Simulation summary

HSE06, on the structure from r²SCAN+U predicts that Sr2Cu(OH)6 (P21/c) has a high-frequency relative permittivity of 2.93.
r²SCAN gives SnZrSe4 (P2/m) an incompressibility of 22 GPa.
r²SCAN predicts that RuCaSi2 (P21/m) has a cell volume per atom of 18.1 Å³/atom.
r²SCAN predicts that the (10-1) surface of Na6ScTa3Si6O24 (P1) (remark: may be polar) has a surface energy σ of 1.44 J/m^2.
r²SCAN predicts that Nd2RuC4 (Ibam) has a frequency of the lowest Γ-point optical mode of 77 cm-1 and a highest zone-centre vibrational wavenumber excluding the longitudinal-optical (LO) shift of 1372 cm-1.
HSE06+D3 predicts that SnAg2Se2S (Cmc21) has a calculated E_g of 0.91 eV.
In experiments on ZnTe (F-43m), the static permittivity is 10.1 (zincblende, single crystal). r²SCAN+rVV10 predicts that ZnTe (zinc telluride) has a static dielectric constant of 10.3.
Boltzmann equation in PET-OMat, on a structure that the potential relaxed and DFT didn't gives V3CaO8 (P21/m) (temperature: 300, grain: 50) (remark: without scattering by spins) a lattice thermal conductivity κ_b at 300 K from BTE calculations with an ML potential of 4.05 W/(m·K), a c-axis lattice thermal conductivity at 300 K from the Boltzmann transport equation with a machine-learned potential of 2.05 W/(m·K) and a mean LTC in 50 nm grains at 300 K from Boltzmann transport calculations using a machine-learned force field of 2.09 W/(m·K).